Sr2ScGaSe5 [Cmc2_1] | r²SCAN and r²SCAN+rVV10 | high-frequency dielectric constant ε_∞ 6.36 | lattice contribution to the permittivity ε_latt 7.78 | refractive index (RI) 2.52 | double refraction 0.134 | reflectance R (hν < E_g) 0.187 | electronic polarizability volume 35.2 Å³ per formula unit